r2SCAN predicts that a neutral phosphorus-on-aluminum antisite (P_Al) (next to 1 N) in GaAl3N3P (P3m1) (32-atom supercell, referenced to the pure elements) (remark: doubtful: it includes the strain energy of another functional's geometry) has an E_form of 0.62 eV.

PET-OMAD-S (machine-learned potential) gives the neutral zinc self-interstitial (Zn_i) in MgCdZnO3 (Cm) (36-atom supercell, referenced to the pure elements) an E_form of 2.60 eV.

MACE-MPA-0 (machine-learned potential) predicts that a neutral vacant zirconium site (Va_Zr) in Ce2ZrS6 (P-3m1) (36-atom supercell, referenced to the pure elements) has an E_form of 5.88 eV.

PBEsol predicts that a neutral vacant silicon site (Va_Si) in alpha-ThSi2-type LaSi2 (30-atom supercell, La-rich conditions) has an E_form of -0.59 eV.

PET-MAD-S 1.6 (machine-learned potential) gives a neutral vacant arsenic site (Va_As) in Mo6InAs (Pm-3) (32-atom supercell, referenced to the pure elements) an E_form of 3.46 eV.

MACE-MPA-0 (machine-learned potential) gives the neutral hydrogen interstitial (H_i) in ordered BaZr0.5Ti0.5O3 (P4mm) (30-atom supercell, referenced to the pure elements) an E_form of 0.33 eV.

PBE gives the neutral oxygen interstitial (O_i) in cubic Ti2C (24-atom supercell, C-rich conditions) an E_form of -5.72 eV.

PBEsol predicts that a neutral vacant molybdenum site (Va_Mo) in cubic perovskite BaMoO3 (Pm-3m) (35-atom supercell, referenced to the pure elements) has an E_form of 1.31 eV.

MACE-MPA-0 (machine-learned potential) gives a neutral vacant hafnium site (Va_Hf) in Hf2NbN3 (Immm) (30-atom supercell, referenced to the pure elements) an E_form of 2.24 eV.

PBEsol gives the neutral hydrogen interstitial (H_i) in Nb5Te4 (I4/m) (27-atom supercell, Nb-rich conditions) an E_form of -0.18 eV.

r2SCAN predicts that a neutral Cd vacancy in Al2Cd (I4/mmm) (27-atom cell, Cd-rich) (remark: doubtful: it includes the strain energy of another functional's geometry) has an E_form of 0.51 eV.

PBE predicts that the neutral hydrogen interstitial (H_i) in AlBAsSb (R3m) (28-atom supercell, referenced to the pure elements) has an E_form of 0.83 eV.

AM05 gives a neutral vacant oxygen site (Va_O) (site 3 of 4) in ZnSiO3 (Imm2) (30-atom supercell, referenced to the pure elements) (remark: doubtful: it includes the strain energy of another functional's geometry) an E_form of 6.33 eV.

PBE gives a neutral vacant indium site (Va_In) in ordered In0.5Ga0.5AlO3 (R3) (40-atom supercell, referenced to the pure elements) an E_form of 7.37 eV.

PBE gives a neutral titanium-on-strontium antisite (Ti_Sr) in tausonite (SrTiO3) (40-atom supercell, referenced to the pure elements) an E_form of 4.76 eV.

r2SCAN+D3(BJ)-ATM gives a neutral O vacancy (3-fold site) in Sr2HfSnO6 (C2/m) (30-atom cell, from the pure elements) (remark: doubtful: it includes the strain energy of another functional's geometry) an E_form of 5.24 eV.

RPBE gives a neutral vacant antimony site (Va_Sb) (site 3 of 3) in Al3AsSb2 (P-4m2) (24-atom supercell, referenced to the pure elements) (remark: doubtful: it includes the strain energy of another functional's geometry) an E_form of 3.22 eV.

PET-OMat-S (machine-learned potential) gives a neutral C vacancy (5-fold site) in rhombohedral Al4C3 (R-3m) (28-atom cell, C-rich) an E_form of 2.02 eV.

MACE-MPA-0 (machine-learned potential) predicts that a neutral vacant hafnium site (Va_Hf) (next to 1 C and 5 N) in Hf3CN2 (I4/mmm) (30-atom supercell, referenced to the pure elements) has an E_form of 3.20 eV.

PBE gives a neutral vacant germanium site (Va_Ge) in PbGeO3 (R-3c) (40-atom supercell, referenced to the pure elements) (remark: doubtful: it includes the strain energy of another functional's geometry) an E_form of 4.75 eV.

PBE gives a neutral vacant potassium site (Va_K) in K2CaC2O6 (R-3m) (33-atom supercell, referenced to the pure elements) an E_form of 3.62 eV.

SevenNet-l3i5 (machine-learned potential) predicts that a neutral C interstitial in hcp Ru (P63/mmc) (36-atom cell, from the pure elements) has an E_form of 1.51 eV.

RPBE gives a neutral ruthenium-on-copper antisite (Ru_Cu) in BaCuRuAs2 (I-4m2) (25-atom supercell, referenced to the pure elements) (remark: doubtful: it includes the strain energy of another functional's geometry) an E_form of -0.81 eV.

PBEsol gives a neutral vacant oxygen site (Va_O) (site 1 of 8) in Hf2TiVO8 (Pm) (24-atom supercell, referenced to the pure elements) an E_form of 5.67 eV.